Computed values

1. rock-salt germanium monotelluride, (100) facet, film thickness 18.0 Å: PBEsol surface formation energy 0.21 J/m²
2. copper silver sulfide (AgCuS) [Pnma, No. 62], (010) facet, film thickness 4.0 Å: PET-OMAD-S (machine-learned potential) surface formation energy 0.37 J/m²